Within DFT-r2SCAN, an O atom (bonded to 2 In, 1 Ga and 1 Zn; 3.59 Å from the defect) at an O vacancy holding one H (charge +1; as H on metal; the missing O was bonded to 2 In and 1 Zn; nearest metals In at 2.1 Å, In at 2.1 Å, Zn at 2.3 Å, Ga at 2.9 Å and Zn at 3.1 Å) in amorphous InGaZnO4 (remark: not checked against measurements; a learned potential made the glass; the structure isn't a minimum in HSE06; without the cell's charged background, about 0.2 eV higher per unit of positive charge; with the core hole its sign may differ) is found to have an initial-state O 1s binding-energy shift (relative to its element's mean in the defect-free film) of -0.29 eV and an initial-state O 1s binding-energy shift (relative to the same atom without the defect) of 0.04 eV.